Simulation summary

| crystal | symmetry | system | functional | remark | result |
|---|---|---|---|---|---|
| surface-hydroxylated m-ZrO₂(1̄11) (4.5 OH_br/nm²) | - | Sn atom (bonded to 4 N, and to O of the surface) of intact adsorbed Sn(NMe2)4, adsorbed at an areal density of 0.75/nm² | HSE06 ΔSCF on r²SCAN+rVV10 geometries | its lab check passed, but had no case like this; its calibration, in a metal, may not carry over; a bond of the surface opens | BE(Sn 3d5/2) relative to E_vac of the surface prior to adsorption (single-line experimental calibration) 491.12 eV |
| a 6-layer stack of WSe2 in AbA BcB CaC BcB AbA BcB stacking | - | sites lettered from the bottom, anions in capitals | optB86b-vdW | not checked against measurements | E_v vs. top-surface vacuum level -5.028 eV; CB edge position vs. top vacuum level -3.975 eV |
| amorphous In2O3 | - | O atom (bonded to 4 In; 3.27 Å from the defect) at interstitial H (charge -1; as a hydroxyl; nearest metals In at 2.6 Å, In at 2.7 Å, In at 2.7 Å, In at 2.8 Å and In at 2.9 Å) | HSE06 on r²SCAN geometries | such values missed their lab check; a learned potential made the glass; it may ionize in a larger cell; metals trap two of the electrons, and in HSE06 such forms are almost never as stable as charge +1; includes a lasting rearrangement of the glass | ¹⁷O quadrupolar coupling constant C_Q -3.42 MHz |
| the reaction Si2Cl6* → SiCl2SiCl3* + Cl* on Ni-terminated δ-Ni2Si(100) (axes b < a < c) precovered with 3.8 Cl per nm² | - | 1.05 nm² cell | RPBE//rev-vdW-DF2 | the layer rearranges into a higher form than its reference, and a lower one may exist; DFT didn't follow the whole path; the clean surface's value is doubtful | ΔE_a,app (covered − clean), with gas-phase reference states 0.63 eV |
| alpha-Al2O3 | R-3c | Ga on Al's site next to Zn on Al's site, charge 0, spin 1/2, about C1 symmetry, nucleus: O with 2 Al at 1.81 to 1.89 Å, 1 Zn at 1.91 Å and 1 Ga at 2.01 Å, 4.1 Å from the atom with the most spin | HSE06 | HSE06, which gave the structure, may spread the hole too far | ¹⁷O isotropic hyperfine coupling constant -8.89 MHz; ¹⁷O dipolar hyperfine coupling T (A∥ = a_iso + 2T) -7.87 MHz; ¹⁷O quadrupole coupling constant 2.32 MHz; η 0.45; integrated spin magnetization in the atom's Voronoi volume 0.045 electrons; N_s↑ − N_s↓ in the atom's PAW sphere 0.001 electrons |
| bare anatase TiO2(101) | - | reaction SiH(NMe2)3 → SiH(NMe2)2* + NMe2* (dissociative adsorption), 1.16 nm² cell | transition-state theory on HSE06-D3(BJ)//r²SCAN+rVV10 | r2SCAN+rVV10 missed its lab check on barriers | common logarithm of the rate coefficient in s⁻¹ for reaction from the adsorbed state at T = 100 °C 2.6; common logarithm of the rate coefficient in s⁻¹ for reaction from the adsorbed state at T = 200 °C 4.7; common logarithm of the rate coefficient in s⁻¹ for reaction from the adsorbed state at T = 300 °C 6.0; common logarithm of the rate coefficient in s⁻¹ for reaction from the adsorbed state at T = 400 °C 7.0 |
| amorphous In-Ga-Zn oxide (In:Ga:Zn = 2:1:2) | - | Ga atom (bonded to 5 O; 2.75 Å from the defect) at an O vacancy with one H 3.2 Å away (charge -1; as H on metal; the missing O was bonded to 1 In, 1 Ga and 2 Zn; the metals nearest to the vacant site are Ga at 1.5 Å, In at 1.9 Å, Zn at 2.2 Å, In at 3.0 Å and In at 3.6 Å) | r²SCAN | such values missed their lab check; a learned potential made the glass; metals trap two of the electrons, and in HSE06 such forms are almost never as stable as charge +1 | ⁷¹Ga C_Q 23.5 MHz; quadrupole asymmetry parameter η 0.48 |
| MgZnSe₂ | P4̄m2 | Hᵢ, alloy with ordered site occupancies | HSE06 | a lower state may be missing; the host's gap may be too narrow | transition level (+/-) above E_v 1.85 eV; transition level (+/-) below E_c 1.09 eV |
| Si₀.₅Ge₀.₅(001)/SiO₂ interface with Si₀.₅Ge₀.₅ pseudomorphically strained to Si | - | Si dangling bond (backed by two Si and one Ge, a centre of the Pb family) near the interface, 0.9 Å into the Si0.5Ge0.5 from interface 1, total charge 0, reaction: Si• + NH3 → Si-NH2 + H | RPBE | one path at one site in one model; the bonds that change differ from those named; the released atom ends up bonded, not free; may include a change elsewhere in the stack; not checked against measurements | energy of the transition state with respect to the neutral dangling bond plus free NH₃ 1.18 eV |
| monoclinic (P21/c) ZrO2 with Y on 3.12% of the cation sites and H on 1.56% of the anion sites | - | stress-free, one quasi-random Zr31YO63H cell | r²SCAN | not checked against measurements | direction-averaged optical permittivity 4.83 |
| boron nitride | F4̄3m | C_N–V_B, charge 0, spin 1, about C3v symmetry, nucleus: B with 3 N at 1.55 to 1.59 Å and 1 C at 1.56 Å, 3.04 Å from the atom with the most spin, mean of 3 alike | r²SCAN on HSE06 geometries | - | ¹¹B quadrupolar coupling constant C_Q -1.17 MHz; integrated spin magnetization in the atom's Voronoi volume 0.003 electrons |
| indium gallium oxide (amorphous, 3 In per 1 Ga) | - | In atom (with a share of the trapped electrons; neighbours O at 2.11, 2.11, 2.26 and 2.42 Å; nearest metal Ga at 2.74 Å; 1.66 Å from the defect) at an O vacancy with one H 3.6 Å away (charge -1; as H on metal; the missing O was bonded to 3 In and 1 Ga; the metals nearest to the vacant site are Ga at 1.3 Å, In at 1.7 Å, In at 2.6 Å, In at 2.6 Å and In at 3.7 Å) | r²SCAN | not checked against measurements; a learned potential made the glass; metals trap two of the electrons, and in HSE06 such forms are almost never as stable as charge +1; without the cell's charged background, about 0.2 eV higher per unit of positive charge; with the core hole its sign may differ | initial-state contribution to the In 1s binding energy shift from the average over In atoms in the defect-free film -0.03 eV; initial-state In 1s core-level shift (CLS) from the same atom's binding energy in the pristine structure 0.28 eV |
| reaction Ru(EtCp)(dmpd)* → Ru(CH3C(CH)CHC(CH2)CH3)(EtCp)* + H* on Ru(0001) precovered with 7.5 CO per nm² | - | 1.59 nm² cell, dmpd: 2,4-dimethylpentadienyl | optB88-vdW//rev-vdW-DF2 | the same calculation in rev-vdW-DF2 missed its lab check on clean surfaces' barriers | intrinsic activation energy of the surface step, from the adsorbed reactant 0.56 eV; ΔE_a,app (covered − clean), with gas-phase reference states -0.23 eV |
| gas-phase conversion of W(NH₂)Br₄ to W(NH₂)₂Br₃ via protonolysis by NH₃ with release of HBr | - | - | ωB97X-D3(BJ) | - | length of the new tungsten–nitrogen bond in the first reaction product 1.93 Å; first-product Mayer bond order for the newly created W–N bond 1.29; first product's Hirshfeld charge on tungsten 0.51 e; length of the newly formed H–Br bond in the second product 1.42 Å; Mayer bond index for the H-Br bond formed in the second product 0.99 |
| magnesium aluminium oxide spinel | Fd3̄m | Sc_Al | HSE06 | this charge state isn't settled | closest scandium–oxygen distance, charge state 0 2.05 Å; off-center displacement of Sc (charge state 0) 0.00 Å |
| amorphous oxide with a metal composition of In:Ga:Zn = 4:2:3 | - | O atom (bonded to 1 In and 2 Ga; to 3 In and 1 Ga without the defect; 2.78 Å from the defect) at an O vacancy with one H 2.8 Å away (charge -1; as H on metal; the missing O was bonded to 3 In; the metals nearest to the vacant site are In at 1.9 Å, In at 2.0 Å, In at 2.5 Å, In at 3.1 Å and In at 3.2 Å) | LAK on r²SCAN geometries | such values missed their lab check; a learned potential made the glass; metals trap two of the electrons, and in HSE06 such forms are almost never as stable as charge +1 | ¹⁷O quadrupolar coupling constant C_Q 2.69 MHz |
| W(110), with half a layer of O in threefold hollows (2×1) | - | band of the C-H stretch of CH3 bonded to N (the lower in wavenumber of 2 such; one mode per cell) at the reacting site after the step SiMe3(NMe2) → SiMe3* + NMe2*, 1.1 nm² cell | rev-vdW-DF2 | not checked against measurements; the product may have lower forms | IR intensity per cell with the field normal to the surface 4.2 km/mol |
| Pt on Si's site near the interface of SiO2 on Si0.75Ge0.25(001) strained to Si | - | Si₀.₇₅Ge₀.₂₅ side of interface 1, d = 3.4 Å | r²SCAN | one site in one model; shallow levels aren't counted | equilibrium trap charge state with the Fermi level at E_v of Si₀.₇₅Ge₀.₂₅ 0.00 e; lowest-energy charge state with the Fermi level at the Si₀.₇₅Ge₀.₂₅ CBM -1 e |
| gaseous Ru(N(SiH3)2)Cp(CO)2 | - | - | ωB97X-D3(BJ) | - | permanent dipole moment 5.28 D |
| F-covered AlN(0001) (3 F per 4 topmost Al) | - | O atom (bonded to C) of intact adsorbed CO, adsorbed at an areal density of 1.00/nm² | r²SCAN ΔSCF on r²SCAN+rVV10 geometries | not checked against measurements; the slab has an unscreened polarization field; a bond of the surface opens; less sure, as electrons probably drifted into a level that the hole pulls down | E_B(O 1s) − E_B(O 1s, O bonded to C in CO gas) -1.03 eV; screening contribution to the O 1s binding energy shift with respect to O bound to C in gaseous CO -2.53 eV |
| the aqueous cleavage of the Ge-O bond of Ge(GeH3)3-OH (a cluster model of germanium) by OH⁻ | - | 3 further explicit waters, etchant at 1 mol/L, associative path | ωB97M-V/SMD//B3LYP-D4 | this method missed its lab check; the change with temperature is unreliable; rough, as its top isn't a saddle | effective activation Gibbs energy at 80 °C (maximum rise above the lowest preceding minimum, reactants included) 47.2 kJ mol⁻¹; log10 of the pseudo-first-order Eyring rate constant per bond in s⁻¹ at 80 °C and 1 mol/L etchant 5.9 |
| amorphous In-Zn oxide (In:Zn = 1:3) | - | Zn atom (bonded to 4 O; 1.99 Å from the defect) at an O vacancy (charge +2; the missing O was bonded to 4 Zn; nearest metals Zn at 1.8 Å, Zn at 1.9 Å, Zn at 2.0 Å, Zn at 2.1 Å and Zn at 3.0 Å) | LAK on r²SCAN geometries | such values missed their lab check; a learned potential made the glass | nuclear quadrupole coupling constant C_Q of ⁶⁷Zn -14.3 MHz |
| oxidation of the Si–Sn linkage in the SiGeSn model compound SiH₃–SnH₃ with AcOOH in H2O | - | alternative to the lowest reaction path found, via single-step oxidation, 3 extra explicit waters, c(etchant) = 1 mol/L | LC-ωPBE-D3(BJ)/SMD//B3LYP-D4 | this method missed its lab check | effective activation Gibbs energy at 25 °C (maximum rise above the lowest preceding minimum, reactants included) 122.1 kJ mol⁻¹ |
| zircon-type ZrSiO₄ | - | F_O–V_O, charge 0, spin 1/2, about Cs symmetry, nucleus: Zr with 6 O at 2.11 to 2.27 Å and 1 F at 2.28 Å, 3.07 Å from the atom with the most spin | PBEsol on HSE06 geometries | this charge is never the stable one | integrated spin magnetization in the atom's Voronoi volume 0.209 electrons |
| N vacancy in the near-interface region of SiO₂ on polar-face GaN | - | 3.9 Å into the GaN from its (0001) gallium-face interface with SiO₂ (interface 1) | HISS | one site in one model; a metastable level in HSE06; the same calculation in HSE06 missed its lab check | thermodynamic charge-state transition energy (+3/+2) from the valence band top of GaN 0.94 eV; thermodynamic charge-state transition energy (+2/+1) from the valence band top of GaN 0.86 eV |
| interstitial N in the Mo(111) subsurface | - | weakest-bound N at 5.8 atoms/nm² (3/cell), most stable subsurface site at depth ≤ 2.15 Å, others still adsorbed | RPBE on rescaled rev-vdW-DF2 geometries | the same calculation in rev-vdW-DF2 missed its lab check on pure metals | energy relative to the N adatom 1.22 eV |
| Ti-doped polar orthorhombic HfO₂ (Pca2₁) with Ti on 12.5% of cation sites | - | (111) epitaxial film, biaxial strain of -2%, alloy modelled by one Hf₂₈Ti₄O₆₄ SQS, spatially uniform switching where the spacer layers turn polar and the polar layers turn into spacers | r²SCAN+rVV10 | this method missed its lab check; real films switch at far lower fields | intrinsic coercive field from max. dE/dP along the path, forward switching 10.9 MV/cm; intrinsic coercive field from the maximum slope of the switching path, backward 11.4 MV/cm |
| baddeleyite-type hafnium(IV) oxide | - | Zr_Hf–Nᵢ, net charge +3 e | r²SCAN | such values missed their lab check | initial-state O 1s BE shift vs. pristine bulk (one atom, 2.3 Å from defect center) 0.39 eV; initial-state O 1s BE shift vs. pristine bulk (one atom, 3.3 Å from defect center) 1.13 eV; initial-state O 1s BE shift vs. pristine bulk (one atom, 3.4 Å from defect center) 1.02 eV; initial-state O 1s BE shift vs. pristine bulk (one atom, 3.7 Å from defect center) 0.56 eV |
| indium monophosphide | - | S_P–V_P, charge +1, spin 1/2, about C1 symmetry, nucleus: P with 4 In at 2.54 to 2.58 Å, 6.43 Å from the atom with the most spin | r²SCAN on HSE06 geometries | this charge is never the stable one; the isotropic part lacks core polarization | isotropic ³¹P hyperfine coupling constant 138 MHz; ³¹P dipolar HFC A_dip (A∥ = A_iso + 2A_dip) 16.4 MHz |
| dangling bond on a Ge atom bonded to three Ge, with added NH₂, near the interface of Al₂O₃ on Ge(001) | - | interface 2 (lower Ge(001) face in contact with Al₂O₃), 0.5 Å into the Ge | r²SCAN | one site in one model; its depth differs with its charge; this method missed its lab check | N–H bond length in charge state 0 1.018 Å; N-H stretch harmonic vibrational frequency in the 0 charge state 3487 1/cm; anharmonic N–H stretching frequency, charge state 0 3343 1/cm; harmonic ν(N-D) at q = 0 2548 1/cm; anharmonic N-D stretch wavenumber at charge state 0 2471 1/cm |
| cyclo[CCCH₂CHCCHCH₂CH]* + O* → cyclo[CCCHCH₂CHCCHCH]* + OH* on Pt(111) | - | - | r²SCAN+rVV10//rev-vdW-DF2 | not checked against measurements | ΔE_r (each adsorbed species calculated separately) 0.15 eV |
| hafnium(IV) silicate | I4₁/amd | Al_Si–F_O, charge 0, Cs symmetry, local vibrational mode: the only one, in a phonon gap | RPBE at r²SCAN's lattice | its lab check passed, but had no case like this; may lie within the host's longitudinal optical band | ν_harm 575 1/cm |